Computed values

transition-state theory on RPBE//r2SCAN+rVV10 run on hydroxylated α-Al2O3(0001), with 15.3 bridging OH per nm², reaction O-H* + SiH3Cl → O-SiH3* + HCl (first ligand exchange), 1.37 nm² cell (remark: r2SCAN+rVV10 missed its lab check on barriers) finished: log10 of the rate of crossing the barrier in s⁻¹ (from the gas at 1 Torr, per free site, 100 °C) = -14.3, log10 of the rate of crossing the barrier in s⁻¹ (from the gas at 1 Torr, per free site, 200 °C) = -11.0, log10 of the rate of crossing the barrier in s⁻¹ (from the gas at 1 Torr, per free site, 300 °C) = -8.9, log10 of the rate of crossing the barrier in s⁻¹ (from the gas at 1 Torr, per free site, 400 °C) = -7.3